Computed values

Hg2WO4 [Pc] was studied in r²SCAN with independent particles and HSE06's gap, at long wavelengths, where its IPA birefringence Δn(0) in the static limit equals 0.443 and its n(0) (IPA) equals 2.36.
Within r²SCAN+rVV10, PbSn2GeTe4(11-6) surface [Cm] (remark: perhaps lowered by a distortion) is found to have a surface formation energy of 0.44 J m⁻².
Within r2SCAN, Cs2Cu5NiSe6 [P-4m2] is found to have a volume per atom of 22.6 Å³/atom.
LaPtSb [F-43m] (temperature: 900, bands: hse06, carriers: holes, doping: 19) was studied in AMSET without the carriers' screening of phonons (r²SCAN's bands fitted to HSE06's, with spin-orbit coupling), where its hole mobility at 900 K (AMSET) equals 619 cm²/Vs, its hole drift mobility along the second-best axis at T = 900 K from AMSET equals 619 cm²/Vs, its relative contribution of polar optical phonons to hole scattering in the pure crystal at 900 K equals 84 %, its polar optical phonon scattering rate of holes in the pure crystal at 900 K equals 8.4 per ps, its μp from AMSET at 900 K and 10¹⁹ holes/cm³ equals 373 cm²/Vs and its AMSET-predicted p-type electrical conductivity at a carrier density of 10¹⁹ cm⁻³ and T = 900 K equals 603 S/cm.
Within r²SCAN, quasi-harmonic to first order, NaN3 [I4/mcm] is found to have a r²SCAN orientation-averaged coefficient of linear thermal expansion at 300 K of 51.0 ppm/°C, an average Grüneisen parameter at 300 K (r2SCAN) of 2.02 and an isochoric temperature derivative of pressure at 300 K from r2SCAN of 4.70 MPa/K.
Within r2SCAN, In3S4 [C2/m] (spin-orbit: if heavy) is found to have a r2SCAN logarithmically averaged phonon energy ħω_log, with the spin-orbit coupling correction if any of 14.7 meV, a defect-free London length λL calculated with r2SCAN, including the spin-orbit correction if any of 76 nm, a clean-limit coherence length (r2SCAN, with any SOC correction) of 213 nm, a relative width of the superconducting gap distribution on the Fermi surface in r2SCAN, with any spin-orbit coupling correction of 29 % and an electron–phonon coupling constant times mean square phonon energy (r2SCAN, including any spin–orbit correction) of 210 meV².
Within r2SCAN, Rb4CaP [P-3m1] is found to have a formation enthalpy of -0.41 eV atom⁻¹.
Within r2SCAN, Ba2YNbO6 [I4/m] is found to have a mass per unit volume of 6.08 g/cm3, a formation energy ΔEcp relative to the most competing phases of -69 meV per atom and an E_coh per atom of 6.56 eV atom⁻¹. Experiment gives Ba2YNbO6 (Fm-3m) a density of 6.11 g/cm³.
NaCuAl2Te4 [I-4] was studied in r2SCAN, where its mass per unit volume equals 4.42 g/cm3, its formation energy ΔEcp relative to the most competing phases equals 55 meV per atom and its E_coh per atom equals 3.23 eV atom⁻¹.
Within HSE06+D3, CsZnInAs2 [C2/m] is found to have a computed energy gap of 0.89 eV.
Na9Sr(CN2)5(N3) [P4/mmm] was studied in r2SCAN, where its volume per atom equals 14.0 Å³/atom.
CuCo2O4 [I41/amd] was studied in r²SCAN+U, where its magnetic moment equals 0.00 μB/atom.
YSc2P2S [Immm] was studied in r2SCAN, where its r2SCAN square-wire resistivity ρ (w = 8 nm, T = 300 K) equals 27.5 μΩ·cm.
Within r2SCAN, theta-TaN [P-6m2] is found to have a formation enthalpy of -1.34 eV atom⁻¹. As measured, TaN (hexagonal) has a formation enthalpy of -251 kJ/mol (298 K).
LiCo2Ga3(01-12) surface [P-3m1] was studied in r2SCAN, where its surface formation energy equals 1.18 J m⁻².
Within r2SCAN, PaRu3B [Pm-3m] is found to have a volume per atom of 14.5 Å³/atom.
Within r2SCAN, Mo7Si [Pm-3] is found to have a r2SCAN square-wire resistivity ρ (w = 8 nm, T = 300 K) of 56.3 μΩ·cm.
DyCo2B2 [I4/mmm] was studied in r2SCAN, where its r2SCAN square-wire resistivity ρ (w = 8 nm, T = 300 K) equals 20.8 μΩ·cm.
YB2C4 [Cmmm] (spin-orbit: if heavy) was studied in r2SCAN, where its phonon-limited resistivity at 300 K along the most conductive direction (r2SCAN, with any spin-orbit correction) equals 12.75 μΩ·cm, its ratio of worst-direction to best-direction resistivity in r2SCAN, after any SOC correction equals 1.10, its r2SCAN Ziman electron-phonon resistivity at 77 K, SOC-corrected where applicable equals 1.13 μΩ·cm, its d ln ρe-ph/dT at T = 300 K (r2SCAN, SOC-corrected where applicable) equals 0.493 % per K, its Drude relaxation time at 300 K (r2SCAN, with any spin-orbit correction) equals 19.9 fs and its r2SCAN plasma energy including any spin-orbit correction equals 4.32 eV.
BeIn2S4 [Fd-3m] was studied in r2SCAN, where its mass per unit volume equals 4.39 g/cm3, its formation energy ΔEcp relative to the most competing phases equals 89 meV per atom and its E_coh per atom equals 3.72 eV atom⁻¹.
Y2TaC2(10-13) surface [P-3m1] was studied in r²SCAN+D4, where its work function Φ equals 2.84 eV.
TiGeO4 [Pmn21] was studied in HSE06, where its computed energy gap equals 3.31 eV.
Within PBEsol, In11S16 [C2/m] is found to have a K0 of 55 GPa.
Within r2SCAN, ZnBe2Te3 [P63mc] is found to have a computed energy gap of 2.37 eV.
Within r2SCAN, LiAlO2 [I41/amd] is found to have an ε(0) of 14.3.
KLa3Se4 [R-3m] was studied in r²SCAN+rVV10, where its magnetic moment equals 0.00 μB/atom.
BeCrP2O7 [P21] was studied in r²SCAN+U, where its modulus of rigidity (G) equals 38 GPa and its Young's modulus of elasticity equals 95 GPa.
Within r²SCAN+U, Ca2RhVO6 [P21/c] (remark: without LO-TO splitting) is found to have a highest phonon wavenumber at q = 0 (without LO–TO splitting) of 745 1/cm.
Within HSE06, Zn2Mo5Te12 [Fmm2] is found to have a computed energy gap of 1.12 eV.
KNaAl2Sb8 [Pm] was studied in AMSET without the carriers' screening of phonons (r²SCAN's bands fitted to HSE06's, with spin-orbit coupling), where its AMSET-predicted Seebeck coefficient α at 600 K for 10¹⁹ cm⁻³ electron doping equals -204 μV K⁻¹, its electron POP scattering rate at 600 K (undoped crystal) equals 53.9 per ps, its relative contribution of polar optical phonons to electron scattering in the pure crystal at 600 K equals 91 % and its n-type electrical conductivity from AMSET at a carrier density of 10¹⁹ cm⁻³ and T = 600 K equals 301 S/cm.
Within r2SCAN, Tm5Pb2Ge2 [Cmce] is found to have a λep⟨(ħω)²⟩ with the r²SCAN functional of 50 meV² and an ω_log (r2SCAN) of 10.0 meV.
Within r2SCAN, KSr3Ta4O12 [P4/mmm] is found to have a magnetic moment of 0.00 μB/atom.